| crystal | space group | theory | result | measured |
|---|---|---|---|---|
| Zn2VN3 | Cmc21 | r²SCAN | E_form -0.59 eV/atom | - |
| rock-salt MgSe | Fm-3m | G0W0 with spin-orbit coupling | computed band gap 3.42 eV | MgSe (zincblende, F-43m): band gap = 4.0 eV |